Cr3Si-type Nb3Pt was studied in DFT-HSE06, where its DOS within ~0.4 eV of E_F equals 0.791 states/eV per atom.
Within AM05, Ca4La2AlInO2 (space group #139) is found to have a DOS within ~0.4 eV of E_F of 0.355 states/eV per atom.
1T-VSe2 (space group P-3m1) was studied in DFT (LDA), where its DOS within ~0.4 eV of E_F equals 0.744 states/eV per atom, its spin polarization near E_F equals 5.97 % and its largest on-site spin moment equals 0.410 μ_B.
Within HSE06+D3(BJ), CoRh3O8 (space group #166) is found to have a DOS within ~0.4 eV of E_F of 0.180 states/eV per atom, a spin polarization near E_F of -95.87 % and a largest on-site spin moment of 0.643 μ_B.
MnGaSn (space group #107) (+1.5% biaxial strain in the (001) plane) was studied in DFT-PBEsol, where its DOS within ~0.4 eV of E_F equals 0.662 states/eV per atom, its maximum zone-centre phonon frequency ω_max of the modelled cell equals 208.7 cm⁻¹, its largest on-site spin moment equals 2.676 μ_B, its strain energy per atom equals 2.910 meV atom⁻¹ and its mean biaxial stress (tension positive) equals 1.821 GPa.
Within WC, Si5C (space group #187) (-3% uniaxial strain along [1-100]) is found to have a DOS within ~0.4 eV of E_F of 0.135 states/eV per atom.
Within DFT (LDA), TiZnIr2 (space group #123) is found to have a DOS within ~0.4 eV of E_F of 0.191 states/eV per atom.
Within DFT-PBEsol, In4As3N (space group #221) is found to have a DOS within ~0.4 eV of E_F of 0.499 states/eV per atom and a maximum zone-centre phonon frequency ω_max of the modelled cell of 209.3 cm⁻¹.
Ta2CrCo (space group #139) was studied in DFT-PBEsol, where its DOS within ~0.4 eV of E_F equals 0.748 states/eV per atom, its spin polarization near E_F equals 22.91 % and its largest on-site spin moment equals 0.941 μ_B.
Within WC, ordered Si0.5Ge0.5 (space group #199) (on the lattice of SiSn) is found to have a DOS within ~0.4 eV of E_F of 0.203 states/eV per atom.
MgYAgAu (space group #139) was studied in SCAN, where its DOS within ~0.4 eV of E_F equals 0.479 states/eV per atom and its excess enthalpy over a mechanical mixture of P4/mmm MgYAu2 and P4/mmm MgYAg2 equals -16.57 meV atom⁻¹.
Ge13C (space group #119) (+2% biaxial strain in the (001) plane) was studied in AM05, where its DOS within ~0.4 eV of E_F equals 0.097 states/eV per atom.
Within DFT-PBEsol, ZrTaSi (space group #129) is found to have a DOS within ~0.4 eV of E_F of 0.486 states/eV per atom and a maximum zone-centre phonon frequency ω_max of the modelled cell of 358.2 cm⁻¹.
Within r2SCAN+D3(BJ), Ag3PdAl3 (space group I4mm) is found to have a DOS within ~0.4 eV of E_F of 0.259 states/eV per atom.
MgCdSc8Zr2 (space group I4/mmm) was studied in r2SCAN+D3(BJ), where its DOS within ~0.4 eV of E_F equals 1.299 states/eV per atom.
Within optB88-vdW, Hf2ZrTaSe2Te6 (space group #1) is found to have a DOS within ~0.4 eV of E_F of 0.420 states/eV per atom and an excess enthalpy over a mechanical mixture of Cm HfZrSeTe3 and Cm HfTaSeTe3 of 1.237 meV atom⁻¹.
AlAg (space group #59) was studied in DFT (LDA), where its DOS within ~0.4 eV of E_F equals 0.242 states/eV per atom.
TiRh2Ge (space group #139) was studied in DFT-HSE06, where its DOS within ~0.4 eV of E_F equals 0.191 states/eV per atom and its maximum zone-centre phonon frequency ω_max of the modelled cell equals 324.0 cm⁻¹.
Within DFT-r2SCAN, CaCo2Si2 (space group #139) is found to have a DOS within ~0.4 eV of E_F of 0.426 states/eV per atom and a maximum zone-centre phonon frequency ω_max of the modelled cell of 402.7 cm⁻¹.
Hf3Pt2 (space group #12) was studied in vdW-DF2, where its DOS within ~0.4 eV of E_F equals 0.978 states/eV per atom.
Zr8TaW (space group P-1) was studied in rev-vdW-DF2, where its DOS within ~0.4 eV of E_F equals 1.381 states/eV per atom.
Within DFT-r2SCAN, WZr4TiN6 (space group #99) is found to have a DOS within ~0.4 eV of E_F of 0.425 states/eV per atom.
Within DFT-PBEsol, Fe4AlGaB4 (space group #12) (remark: doubtful: it relaxed to a cell whose proportions differ from the given one's by over 8%) is found to have a DOS within ~0.4 eV of E_F of 0.502 states/eV per atom, a spin polarization near E_F of -9.67 %, a Voigt–Reuss–Hill shear modulus of 114.3 GPa, an E_VRH of 292.3 GPa, a maximum zone-centre phonon frequency ω_max of the modelled cell of 908.7 cm⁻¹ and a largest on-site spin moment of 1.211 μ_B.
Ti3MoSi2 (space group #42) was studied in DFT-HSE06, where its DOS within ~0.4 eV of E_F equals 0.551 states/eV per atom, its Voigt–Reuss–Hill shear modulus equals 126.4 GPa, its E_VRH equals 308.0 GPa, its maximum zone-centre phonon frequency ω_max of the modelled cell equals 471.1 cm⁻¹, its excess enthalpy over a mechanical mixture of I4/mcm Ti2Si and I4/mcm Mo2Si equals -48.64 meV atom⁻¹ and its Poisson's ratio (Hill) equals 0.218.